r²SCAN run on (001) surface of Ge-containing Si at −3.9% strain and a relative Cl chemical potential of −0.22 eV finished: surface energy = 0.630 J/m², clearing potential = -0.924 eV, distance to a phase boundary = 0.70 eV, segregation energy = -0.0296 eV